DFT results

Cu [Fm-3m], Mn-H pair (Mn on Cu's site and interstitial H), 108-site supercell, 3.13 Å apart, sharing 3 host neighbours, H beside 6 Cu by r²SCAN => atomic magnetic moment of manganese 3.95 Bohr magnetons, atomic magnetic moment of hydrogen 0.00 Bohr magnetons